Calculated properties

H2I3 in Fdd2 was studied in r²SCAN+rVV10, where its mean Bader basin volume (H) equals 10.8 Å³ and its mean Bader basin volume (I) equals 43.0 Å³.

Within r²SCAN, LuPd2Si in Pnma is found to have a mean Bader basin volume (Lu) of 14.2 Å³, a mean Bader basin volume (Pd) of 19.6 Å³ and a mean Bader basin volume (Si) of 14.1 Å³.

YDy2Cs3S6 in C2/m was studied in r²SCAN+rVV10, where its mean Bader basin volume (Cs) equals 34.8 Å³, its mean Bader basin volume (Dy) equals 15.9 Å³, its mean Bader basin volume (Y) equals 14.7 Å³ and its mean Bader basin volume (S) equals 32.0 Å³.

NbHf3C4 in Cmmm was studied in r²SCAN, where its mean Bader basin volume (Hf) equals 10.9 Å³, its mean Bader basin volume (Nb) equals 11.2 Å³ and its mean Bader basin volume (C) equals 13.3 Å³.

Within r²SCAN, Co2ScSi4 in Pnma is found to have a mean Bader basin volume (Sc) of 9.9 Å³, a mean Bader basin volume (Co) of 13.6 Å³ and a mean Bader basin volume (Si) of 13.4 Å³.

Within r²SCAN, AgFeSc4 in C2/c is found to have a mean Bader basin volume (Sc) of 15.2 Å³, a mean Bader basin volume (Fe) of 27.4 Å³ and a mean Bader basin volume (Ag) of 37.5 Å³.

Within r²SCAN, ZrNiAl2 in R-3m is found to have a mean Bader basin volume (Zr) of 16.0 Å³, a mean Bader basin volume (Ni) of 22.0 Å³ and a mean Bader basin volume (Al) of 12.1 Å³.

Pt6TaMg5 in Cmmm was studied in r²SCAN, where its mean Bader basin volume (Mg) equals 5.2 Å³, its mean Bader basin volume (Ta) equals 12.5 Å³ and its mean Bader basin volume (Pt) equals 25.4 Å³.

Within r²SCAN+U, Cr2MnTeO8 in Cmmm is found to have a mean Bader basin volume (Mn) of 6.9 Å³, a mean Bader basin volume (Cr) of 7.5 Å³, a mean Bader basin volume (Te) of 8.5 Å³ and a mean Bader basin volume (O) of 11.4 Å³.

C8H6Br4 in P-1 was studied in r²SCAN+rVV10, where its mean Bader basin volume (C) equals 9.4 Å³, its mean Bader basin volume (H) equals 5.8 Å³ and its mean Bader basin volume (Br) equals 36.7 Å³.

FeV2Ge in P2_1/m was studied in r²SCAN, where its mean Bader basin volume (V) equals 10.8 Å³, its mean Bader basin volume (Fe) equals 13.2 Å³ and its mean Bader basin volume (Ge) equals 17.2 Å³.

Within r²SCAN, In3Au4Ca2 in Cmce is found to have a mean Bader basin volume (Ca) of 14.7 Å³, a mean Bader basin volume (Au) of 27.8 Å³ and a mean Bader basin volume (In) of 20.8 Å³.

Within r²SCAN, IrMoVTi in F-43m is found to have a mean Bader basin volume (Ti) of 8.9 Å³, a mean Bader basin volume (V) of 9.8 Å³, a mean Bader basin volume (Mo) of 16.8 Å³ and a mean Bader basin volume (Ir) of 22.1 Å³.

AlMg30CuO32 in P4/mmm was studied in r²SCAN, where its mean Bader basin volume (Cu) equals 10.8 Å³, its mean Bader basin volume (Mg) equals 4.5 Å³, its mean Bader basin volume (Al) equals 3.3 Å³ and its mean Bader basin volume (O) equals 14.0 Å³.

Sr2CaPd2 in Immm was studied in r²SCAN, where its mean Bader basin volume (Sr) equals 23.1 Å³, its mean Bader basin volume (Ca) equals 18.2 Å³ and its mean Bader basin volume (Pd) equals 41.2 Å³.

Na4SiO4 in P-1 was studied in r²SCAN, where its mean Bader basin volume (Na) equals 8.7 Å³, its mean Bader basin volume (Si) equals 2.9 Å³ and its mean Bader basin volume (O) equals 18.9 Å³.